With r2SCAN with half a core hole, we obtain for an O atom (neighbours Zn at 1.85 Å (which has 3 O), Zn at 1.94 Å (4 O), Zn at 1.99 Å (5 O), Zn at 2.48 Å (5 O)) in amorphous ternary oxide containing gallium and zinc in a mole ratio of 1 to 2 (quenched, defect-free, sample ID 4, 1 eV broadening applied, energy calibrant: measured ZnO peak) (remark: such values missed their lab check; a learned potential made the glass) an onset of the O K-edge absorption (where the cross-section reaches 0.25 Mb) of 531.37 eV, a centroid of the O K-edge absorption (over 528 to 548 eV) of 538.82 eV, a peak energy of the O K-edge absorption (1st of 3 peaks) of 535.1 eV, a peak energy of the O K-edge absorption (2nd of 3 peaks) of 539.0 eV and a peak energy of the O K-edge absorption (3rd of 3 peaks) of 542.0 eV.
Calculations on the decomposition of chemisorbed or physisorbed CH$_3$CHCHC(CH$_3$)O to surface-bound CH$_3$CCHC(CH$_3$)O and H on Al/Ru-terminated RuAl(110) with RPBE//rev-vdW-DF2 (remark: not checked against measurements) yield a reaction energy (each species adsorbed separately) of 0.12 eV.
With ωB97M-V/SMD//B3LYP-D4, we obtain for the aqueous oxidation of the Ga-As bond of Ga(OH)2(H2O)-AsH2 (a cluster model of GaAs) by HO2⁻ (3 further explicit waters, etchant at 1 mol/L, multistep oxidation) (remark: this method missed its lab check; the change with temperature is unreliable; probably too high, as this functional overestimates saddles with a long O-O bond; the metal has fewer neighbors than in many solids, so may react far more easily than its film; the metal may hold too few waters; ωB97M-V's barriers on metals are below measured ones) a Gibbs energy barrier at 80 °C (largest rise from the reactants or any minimum reached first, even off the path) of 102.5 kJ/mol and a log10 of the Eyring rate per bond in s⁻¹ (80 °C, 1 mol/L of etchant) of -2.3.
With LC-ωPBE, we obtain for a Si dangling bond (backed by three Si, a model of the Pb1 centre) near the interface of Si(001)/SiO$_2$ interface, model 2 (1.1 Å into the Si from interface 2, total charge 0, reaction: Si• + HF → Si-F + H) (remark: one path at one site in one model; the released atom ends up bonded, not free; an end point may not be fully relaxed; not checked against measurements) a forward barrier of 1.53 eV.
With ωB97X-D3(BJ), we obtain for the product complex (PC) for the ligand exchange ReCl$_5$(g) + SiH$_2$Cl$_2$(g) → ReHCl$_4$(g) + SiHCl$_3$(g) (on the triplet surface) a Si-Cl distance (bond that the reaction forms) of 2.08 Å and a Si-Cl Mayer bond order (bond that the reaction forms) of 0.99.
With RPBE on r2SCAN geometries, we obtain for Cr at the Mo position (CrMo) in dimolybdenum carbide (Mo$_2$C) [Pbcn] (remark: not checked against measurements) a solution energy (against bulk Cr and bulk Mo) of 0.33 eV.
Calculations on the P vacancy at the In-core 90° Shockley partial in indium(III) phosphide (InP) [F$\bar{4}$3m] (Burgers vector 1/6⟨112⟩, line along ⟨110⟩, glide plane (111), core structure: glide set, with the double-period reconstruction, one defect per 16.7 Å of line) with HSE06 on r2SCAN geometries (remark: the same calculation in r2SCAN missed its lab check in Si; includes the potential of a charged line, which depends on the cell) yield a binding energy to the dislocation (positive if they attract, Fermi level 0.82 eV above the valence band) of 1.54 eV and a binding energy to the dislocation (positive if they attract, Fermi level 1.35 eV above the valence band) of 1.01 eV.
With harmonic transition-state theory on RPBE//rev-vdW-DF2, we obtain for N$_2$H$_4$* → 2 NH$_2$* on NH-precovered Ru(10$\bar{1}$5) (8.9 NH/nm²) (1.35 nm² surface supercell) (remark: the layer rearranges into a higher form than its reference, and a lower one may exist) a log10 of the forward rate constant in s⁻¹ (200 °C) of 3.0, a log10 of the forward rate constant in s⁻¹ (300 °C) of 4.7, a log10 of the forward rate constant in s⁻¹ (400 °C) of 6.0 and a log10 of the backward rate constant in s⁻¹ (300 °C, per site at unit coverages) of -14.2.
Calculations on the reaction AlCl3I* → AlCl2I* + Cl* on Al/Cu-terminated η2-CuAl(001) (axes b < c < a) with optB88-vdW//rev-vdW-DF2 (remark: the same calculation in rev-vdW-DF2 missed its lab check; the top lies below the separated reactants or products) yield an activation barrier from the adsorbed reactant of -0.01 eV.
With DFT (r2SCAN), we obtain for InSb (F-43m) with Bi on 1.56% of the Sb sites (2.3×10²⁰ cm⁻³) (periodic array of neutral dopants, at the undoped r2SCAN+rVV10 lattice) (remark: not checked against measurements) a mean linear lattice strain if the cell were freed of 0.048 %, a linear lattice strain per dopant density of 2.14 Å³ and a theoretical change in the band gap from the dopants' lattice strain alone of -0.009 eV.
Calculations on C$_2$H$_5$ on the (111) face of iridium precovered by N,N′-dimethylacetamidinate at 2.5 per nm² (1.61 nm² cell, Me-amd: N,N'-dimethylacetamidinate) with rev-vdW-DF2 yield a net Bader charge on the adsorbate of -0.18 e, a work function change on adsorption of 0.02 eV and a highest harmonic wavenumber of the adsorbate of 2982 cm-1.
Calculations on Pb at the Si position (PbSi) in zircon (ZrSiO$_4$) with DFT (r2SCAN) (remark: the spin is unsure; this charge state isn't settled) yield a local moment on the Pb atom (charge +3, in its PAW sphere) of 0.00 μB and a local moment on the Pb atom (charge -1, in its PAW sphere) of 0.25 μB.
With rev-vdW-DF2, we obtain for H abstraction from adsorbed AlH(N(CH$_3$)$_3$) to give adsorbed Al(N(CH$_3$)$_3$) and adsorbed H on the Al-terminated Ni$_2$Al$_3$(10$\bar{1}$1) surface (remark: this method missed its lab check) an activation barrier from the adsorbed reactant of 0.29 eV.
With DD-PBE0 on HSE06 geometries, we obtain for the Mg-P pair (MgSi–PC) in 4H-silicon carbide (4H polytype, charge +1, spin 1, on the quasi-cubic site of C and the quasi-cubic site of Si, about Cs symmetry, nucleus: Si with 4 C at 1.85 to 1.88 Å, 1.85 Å from the atom with the most spin, mean of 2 alike, the higher in isotropic coupling's size of 2 such) (remark: the isotropic part lacks core polarization) an isotropic ²⁹Si hyperfine coupling a of 14.1 MHz and an axial ²⁹Si hyperfine coupling b (A∥ = a + 2b) of -0.48 MHz.
With rev-vdW-DF2, we obtain for the reaction Si2Cl6* → SiCl2SiCl3* + Cl* on Si-terminated NbSi2(10-12) precovered with 3.9 CH3O per nm² (1.53 nm² cell) (remark: this method missed its lab check on clean surfaces' barriers; the layer rearranges into a higher form than its reference, and a lower one may exist; any barrier to entering the layer is left out) an energy of the transition state relative to the gas-phase reactant of -0.19 eV.
Calculations on the gas-phase dissociation GeMe3(NiPr2) → GeMe3 + NiPr2 with r2SCAN-D4//ωB97X-D3(BJ) (remark: not checked against measurements) yield a bond dissociation energy at 0 K of 2.78 eV.
Calculations on a substrate-free layer, 2.4 nm thick, parallel to the (111) plane of Al$_2$Sc [Fd$\bar{3}$m] ([10$\bar{1}$] transport at 300 K, 21 atomic layers, two Al-terminated surfaces with an as-cut outer Al–Sc interlayer distance of 1.64 Å) with PBEsol on rescaled r2SCAN geometries (remark: not checked against measurements) yield a ballistic conductance per width of 13.8 G₀/nm, a ballistic conductance per cross-sectional area of 0.446 ×10¹⁵ S/m², a ratio to the bulk's ballistic conductance per area of 0.818 and a ratio to the bulk's conductivity (at the same constant relaxation time) of 0.637.
With ωB97X-D3(BJ), we obtain for the gas-phase protolysis Ir(acac)(CO)2 + CH3SH → Ir(CH3S)(CO)2 + Hacac (Hacac: acetylacetone (enol), acac: acetylacetonate) a reaction entropy at 298 K and 1 bar of 20.6 J/(mol K) and a zero-point contribution to the reaction enthalpy of 4.0 kJ/mol.
With DFT (r2SCAN), we obtain for gallium antimonide (GaSb) [F$\bar{4}$3m] (fully relaxed (111)[11$\bar{2}$] shear deformation) a distance between the Ga-Sb neighbours that the load stretches most (at 17.5% shear strain) of 2.700 Å, a distance between the Ga-Sb neighbours that the load stretches most (at 21% shear strain) of 2.707 Å, a distance between the Ga-Sb neighbours that the load stretches most (at 24.5% shear strain) of 2.712 Å, a distance between the Ga-Sb neighbours that the load stretches most (at 28% shear strain) of 2.718 Å, a distance between the Ga-Sb neighbours that the load stretches most (at 31.5% shear strain) of 2.725 Å and a distance between the Ga-Sb neighbours that the load stretches most (at 35% shear strain) of 2.731 Å.
Calculations on the reaction Si-C + HBr → Si-Br + H-C of one molecule with one Si-C bond in amorphous silicon oxycarbide with 9% C and no H (modelled as Si42C10O64) (at one 1.88 Å bond picked for a low transition state, with the attacked Si bonded to 2 O and 2 C, and the leaving C to 4 Si at angles of 87°, 109° and 139° to the bond, with the molecule beside it, before it reacts) with r2SCAN+rVV10 (remark: the glass is a bond-switching model) yield a distance from the attacked Si to the leaving C of 1.88 Å, a distance from the attacked Si to the molecule's Br of 4.87 Å, a distance from the molecule's Br to the transferred H of 1.43 Å and a distance from the leaving C to the transferred H of 4.09 Å.
Calculations on a Zn atom (bonded to 4 O at 1.94 to 2.02 Å) in amorphous ternary oxide containing gallium and zinc in a mole ratio of 5 to 1 (defect-free, melt-quenched sample 3) with DFT (r2SCAN) (remark: such values missed their lab check; a learned potential made the glass) yield a quadrupole coupling C_Q of ⁶⁷Zn of 31.8 MHz and a field-gradient asymmetry η of 0.30.
Calculations on an O atom (bonded to 1 In and 2 Ga; 3.09 Å from the defect) at an O vacancy holding two H (charge +2; as one H on metal and a hydroxyl; the missing O was bonded to 2 In and 1 Ga; nearest metals Ga at 1.9 Å, In at 2.7 Å, Ga at 3.0 Å, Ga at 3.2 Å and In at 3.4 Å) in amorphous In-Ga oxide (In:Ga = 1:2) with DFT (r2SCAN) (remark: such values missed their lab check; a learned potential made the glass) yield a quadrupole coupling C_Q of ¹⁷O of -3.53 MHz and a field-gradient asymmetry η of 0.84.
Calculations on Cu on Mo's site in 2H-MoSe2 [P63/mmc] (in the growth that favours it most, with chemical potentials relative to the elements of -0.31 eV for Cu and -2.13 eV for Mo) with r2SCAN+rVV10 with HSE06 band edges (remark: the defect may not keep this charge in a larger cell; an unsure finite-size correction; not checked against measurements) yield a formation energy with Fermi level at valence band top (charge -4) of 8.12 eV.
Calculations on the band of the symmetric Ru-C stretch of CH bonded to two C and Ru (one mode per cell) at the reacting site before the step O-Ru(C5H5)* + H2O → O-Ru(OH)* + CpH (earlier: RuCp2 binds at O-H and loses Cp as CpH) on Q³ α-cristobalite SiO$_2$(101) surface (4.9 SiOH nm⁻²) (1.6 nm² supercell) with r2SCAN+rVV10 (remark: less sure, as it couples to atoms that were held) yield a share of the named motion in the band of 67 %.